First-principles data

Q: What does r2SCAN+rVV10+SOC give for HfSe$_{5}$SnTeZr in Cm, #8?
A: The formation energy referenced to the Cm phases of Hf$_{2}$SnSe$_{5}$Te and Zr$_{2}$SnSe$_{5}$Te is -0.981 meV/atom.

Task: estimate the SCAN+rVV10 result for Hf$_{2}$InTi$_{2}$ in Immm, #71.
Answer: DOS within ~0.4 eV of E$_{F}$ 1.000 states/eV per atom and formation energy referenced to the Immm phases of Ti$_{4}$In and Hf$_{4}$In -0.671 meV/atom